HISS run on fully strained Al0.25Ga0.75N on GaN(0001), GaN–Al0.25Ga0.75N interface 2, at the nitrogen face (000-1) of GaN (remark: the alloy is an ordered stand-in; the same calculation in HSE06 missed its lab check) finished: valence band offset (VBM of GaN less that of Al0.25Ga0.75N) = 0.24 eV
LC-ωPBE-D3(BJ)/SMD//B3LYP-D4 run on the aqueous cleavage of the Si-Ge bond of Si(SiH3)2(OH)-GeH3 (a cluster model of SiGe) by F⁻, 3 further explicit waters, etchant at 1 mol/L, associative path (remark: this method missed its lab check; rough, as its top isn't a saddle; a lower path may exist; ωB97M-V's barriers for Ge and SiGe are far above those from measured etch rates) finished: overall free-energy barrier ΔG‡ (25 °C, largest climb from the reactants or any earlier minimum) = 86.6 kJ mol⁻¹, log10 of the reaction rate per bond in 1/s from the Eyring equation at 25 °C with 1 M etchant = -2.4
r2SCAN-D4//ωB97X-D3(BJ) run on the gas-phase dissociative ionization e⁻ + RuBr → Ru + Br⁺ + 2 e⁻ (remark: not checked against measurements; an atom's spin-orbit lowering may be too small) finished: reaction threshold energy from thermochemistry at 0 K = 15.12 eV
HSE06 ΔSCF on r2SCAN geometries run on amorphous multicomponent oxide with In, Ga and Zn cations in a mole ratio of 2:2:1, Ga atom (with a share of the trapped electrons; neighbours O at 1.95, 2.03 and 2.03 Å; nearest metal Zn at 2.50 Å; 2.89 Å from the defect) at interstitial H (charge -1; as a hydroxyl; nearest metals Zn at 2.5 Å, In at 2.7 Å, In at 2.8 Å, Ga at 2.9 Å and Zn at 2.9 Å) (remark: not checked against measurements; a learned potential made the glass; it may ionize in a larger cell; metals trap two of the electrons, and in HSE06 such forms are almost never as stable as charge +1; includes a lasting rearrangement of the glass; without the cell's charged background, about 0.2 eV higher per unit of positive charge) finished: ΔBE(Ga 2p) relative to the Ga mean in the defect-free film = -0.57 eV